interstitial O near the SiO₂/GaN(11̄00) interface, host: amorphous SiO₂, depth from interface 1: 0.7 Å, coordination at charge +2: 2 Ga + 1 Si, at charge -2: 1 Ga + 1 Si
functional: TASK
remark: one site in one model; a metastable level in HSE06; the same calculation in HSE06 missed its lab check
transition level above valence band of GaN (0/-1): 2.14 eV
transition level above valence band of GaN (-1/-2): 2.58 eV